{"formula": "In₂Mg₄Ca", "sg": "P4₂/mnm", "xc": "r²SCAN", "plasma energy ħω_p [eV]": 3.50, "r.m.s. Fermi speed [×10⁵ m/s]": 5.73, "ρ0 × λ [×10⁻¹⁶ Ω m²]": 24.4, "lowest plasma frequency ωp [eV]": 3.35, "ωp,max [eV]": 3.80, "ρλ product along the best axis [×10⁻¹⁶ Ω m²]": 21.9}
{"formula": "Au₃Ca₈As₂", "sg": "Cmmm", "xc": "r²SCAN", "plasma energy ħω_p [eV]": 2.39, "r.m.s. Fermi speed [×10⁵ m/s]": 3.63, "ρ0 × λ [×10⁻¹⁶ Ω m²]": 33.7, "lowest plasma frequency ωp [eV]": 1.40, "ωp,max [eV]": 2.85, "ρλ product along the best axis [×10⁻¹⁶ Ω m²]": 25.1}
{"formula": "Ir₂CaSr₃O₉", "sg": "P2₁/c", "xc": "r²SCAN", "plasma energy ħω_p [eV]": 1.50, "r.m.s. Fermi speed [×10⁵ m/s]": 2.47, "ρ0 × λ [×10⁻¹⁶ Ω m²]": 56.3, "lowest plasma frequency ωp [eV]": 0.70, "ωp,max [eV]": 1.81, "ρλ product along the best axis [×10⁻¹⁶ Ω m²]": 38.8}
{"formula": "Sc₄As₂PS", "sg": "P2/m", "xc": "r²SCAN", "plasma energy ħω_p [eV]": 3.97, "r.m.s. Fermi speed [×10⁵ m/s]": 7.11, "ρ0 × λ [×10⁻¹⁶ Ω m²]": 22.3, "lowest plasma frequency ωp [eV]": 3.94, "ωp,max [eV]": 3.99, "ρλ product along the best axis [×10⁻¹⁶ Ω m²]": 22.1}
{"formula": "Co₂HoGe₂", "sg": "I4/mmm", "xc": "r²SCAN", "plasma energy ħω_p [eV]": 3.54, "r.m.s. Fermi speed [×10⁵ m/s]": 3.95, "ρ0 × λ [×10⁻¹⁶ Ω m²]": 16.3, "lowest plasma frequency ωp [eV]": 3.17, "ωp,max [eV]": 4.20, "ρλ product along the best axis [×10⁻¹⁶ Ω m²]": 12.4}
{"formula": "PtRh₅Ta₆", "sg": "Immm", "xc": "r²SCAN", "plasma energy ħω_p [eV]": 6.49, "r.m.s. Fermi speed [×10⁵ m/s]": 6.06, "ρ0 × λ [×10⁻¹⁶ Ω m²]": 7.51, "lowest plasma frequency ωp [eV]": 6.33, "ωp,max [eV]": 6.73, "ρλ product along the best axis [×10⁻¹⁶ Ω m²]": 7.03}
{"formula": "La2Ir3Al", "sg": "R-3m", "xc": "r²SCAN", "plasma energy ħω_p [eV]": 3.63, "r.m.s. Fermi speed [×10⁵ m/s]": 5.34, "ρ0 × λ [×10⁻¹⁶ Ω m²]": 21.2, "lowest plasma frequency ωp [eV]": 3.62, "ωp,max [eV]": 3.64, "ρλ product along the best axis [×10⁻¹⁶ Ω m²]": 21.0}
{"formula": "Sn₃PSe₂", "sg": "I4/mmm", "xc": "r2SCAN+rVV10", "plasma energy ħω_p [eV]": 4.13, "r.m.s. Fermi speed [×10⁵ m/s]": 6.78, "ρ0 × λ [×10⁻¹⁶ Ω m²]": 20.9, "lowest plasma frequency ωp [eV]": 2.42, "ωp,max [eV]": 4.76, "ρλ product along the best axis [×10⁻¹⁶ Ω m²]": 15.9}
{"formula": "MgLa₃O", "sg": "Cmmm", "xc": "r2SCAN+rVV10", "plasma energy ħω_p [eV]": 2.90, "r.m.s. Fermi speed [×10⁵ m/s]": 3.36, "ρ0 × λ [×10⁻¹⁶ Ω m²]": 20.7, "lowest plasma frequency ωp [eV]": 2.56, "ωp,max [eV]": 3.13, "ρλ product along the best axis [×10⁻¹⁶ Ω m²]": 18.6}
{"formula": "Bi₂Pt₂Pd", "sg": "R3̄m", "xc": "r²SCAN", "plasma energy ħω_p [eV]": 6.71, "r.m.s. Fermi speed [×10⁵ m/s]": 9.91, "ρ0 × λ [×10⁻¹⁶ Ω m²]": 11.0, "lowest plasma frequency ωp [eV]": 5.23, "ωp,max [eV]": 7.33, "ρλ product along the best axis [×10⁻¹⁶ Ω m²]": 9.15}
{"formula": "Zn₂Rh₃Nb", "sg": "Cmmm", "xc": "r²SCAN", "plasma energy ħω_p [eV]": 2.24, "r.m.s. Fermi speed [×10⁵ m/s]": 3.19, "ρ0 × λ [×10⁻¹⁶ Ω m²]": 35.7, "lowest plasma frequency ωp [eV]": 1.90, "ωp,max [eV]": 2.45, "ρλ product along the best axis [×10⁻¹⁶ Ω m²]": 31.1}
{"formula": "Al₄ZnCu₈", "sg": "Pmm2", "xc": "r²SCAN", "plasma energy ħω_p [eV]": 5.77, "r.m.s. Fermi speed [×10⁵ m/s]": 8.53, "ρ0 × λ [×10⁻¹⁶ Ω m²]": 13.5, "lowest plasma frequency ωp [eV]": 4.99, "ωp,max [eV]": 6.91, "ρλ product along the best axis [×10⁻¹⁶ Ω m²]": 10.1}
{"formula": "SnGaPd₄", "sg": "Pnma", "xc": "r²SCAN", "plasma energy ħω_p [eV]": 4.89, "r.m.s. Fermi speed [×10⁵ m/s]": 6.71, "ρ0 × λ [×10⁻¹⁶ Ω m²]": 14.5, "lowest plasma frequency ωp [eV]": 4.42, "ωp,max [eV]": 5.38, "ρλ product along the best axis [×10⁻¹⁶ Ω m²]": 11.6}
{"formula": "NpInCsSe₃", "sg": "P2₁/m", "xc": "r2SCAN+rVV10", "plasma energy ħω_p [eV]": 1.62, "r.m.s. Fermi speed [×10⁵ m/s]": 3.57, "ρ0 × λ [×10⁻¹⁶ Ω m²]": 75.2, "lowest plasma frequency ωp [eV]": 0.15, "ωp,max [eV]": 2.75, "ρλ product along the best axis [×10⁻¹⁶ Ω m²]": 26.6}
{"formula": "SrLaRh2O6", "sg": "Pmn21", "xc": "r²SCAN", "plasma energy ħω_p [eV]": 1.38, "r.m.s. Fermi speed [×10⁵ m/s]": 1.46, "ρ0 × λ [×10⁻¹⁶ Ω m²]": 41.8, "lowest plasma frequency ωp [eV]": 1.33, "ωp,max [eV]": 1.44, "ρλ product along the best axis [×10⁻¹⁶ Ω m²]": 37.7}
{"formula": "SrCa2Cu2", "sg": "P4/mbm", "xc": "r²SCAN", "plasma energy ħω_p [eV]": 2.87, "r.m.s. Fermi speed [×10⁵ m/s]": 3.04, "ρ0 × λ [×10⁻¹⁶ Ω m²]": 21.3, "lowest plasma frequency ωp [eV]": 2.67, "ωp,max [eV]": 3.23, "ρλ product along the best axis [×10⁻¹⁶ Ω m²]": 18.9}
{"formula": "SnGaNi₂La", "sg": "P4/nmm", "xc": "r²SCAN", "plasma energy ħω_p [eV]": 4.15, "r.m.s. Fermi speed [×10⁵ m/s]": 3.88, "ρ0 × λ [×10⁻¹⁶ Ω m²]": 11.8, "lowest plasma frequency ωp [eV]": 3.52, "ωp,max [eV]": 4.43, "ρλ product along the best axis [×10⁻¹⁶ Ω m²]": 9.93}
{"formula": "ordered Sr₄As₂.₅P₀.₅", "sg": "I4̄", "xc": "r2SCAN+rVV10", "plasma energy ħω_p [eV]": 1.73, "r.m.s. Fermi speed [×10⁵ m/s]": 1.88, "ρ0 × λ [×10⁻¹⁶ Ω m²]": 35.3, "lowest plasma frequency ωp [eV]": 1.72, "ωp,max [eV]": 1.73, "ρλ product along the best axis [×10⁻¹⁶ Ω m²]": 35.1}
{"formula": "Co₁₅Mn₂Y₂", "sg": "R3̄m", "xc": "r²SCAN", "plasma energy ħω_p [eV]": 3.58, "r.m.s. Fermi speed [×10⁵ m/s]": 3.47, "ρ0 × λ [×10⁻¹⁶ Ω m²]": 18.3, "lowest plasma frequency ωp [eV]": 3.55, "ωp,max [eV]": 3.60, "ρλ product along the best axis [×10⁻¹⁶ Ω m²]": 18.1}
{"formula": "BiGa₃In₂", "sg": "C2/m", "xc": "r²SCAN", "plasma energy ħω_p [eV]": 4.37, "r.m.s. Fermi speed [×10⁵ m/s]": 6.99, "ρ0 × λ [×10⁻¹⁶ Ω m²]": 19.4, "lowest plasma frequency ωp [eV]": 3.27, "ωp,max [eV]": 5.13, "ρλ product along the best axis [×10⁻¹⁶ Ω m²]": 15.0}
{"formula": "Zn₄Au₂Ni", "sg": "I4/mmm", "xc": "r²SCAN", "plasma energy ħω_p [eV]": 7.45, "r.m.s. Fermi speed [×10⁵ m/s]": 9.48, "ρ0 × λ [×10⁻¹⁶ Ω m²]": 8.66, "lowest plasma frequency ωp [eV]": 7.20, "ωp,max [eV]": 7.56, "ρλ product along the best axis [×10⁻¹⁶ Ω m²]": 8.41}
{"formula": "SnIn₂Se₄", "sg": "C2/m", "xc": "r2SCAN+rVV10", "plasma energy ħω_p [eV]": 0.49, "r.m.s. Fermi speed [×10⁵ m/s]": 2.70, "ρ0 × λ [×10⁻¹⁶ Ω m²]": 597, "lowest plasma frequency ωp [eV]": 0.33, "ωp,max [eV]": 0.61, "ρλ product along the best axis [×10⁻¹⁶ Ω m²]": 438}
{"formula": "Au₃MgSc₂", "sg": "P3̄m1", "xc": "r²SCAN", "plasma energy ħω_p [eV]": 4.67, "r.m.s. Fermi speed [×10⁵ m/s]": 5.59, "ρ0 × λ [×10⁻¹⁶ Ω m²]": 13.4, "lowest plasma frequency ωp [eV]": 4.35, "ωp,max [eV]": 4.82, "ρλ product along the best axis [×10⁻¹⁶ Ω m²]": 12.7}
{"formula": "Mg₂Ag₄F₉", "sg": "C2/c", "xc": "r²SCAN", "plasma energy ħω_p [eV]": 0.49, "r.m.s. Fermi speed [×10⁵ m/s]": 0.53, "ρ0 × λ [×10⁻¹⁶ Ω m²]": 121, "lowest plasma frequency ωp [eV]": 0.19, "ωp,max [eV]": 0.59, "ρλ product along the best axis [×10⁻¹⁶ Ω m²]": 82.8}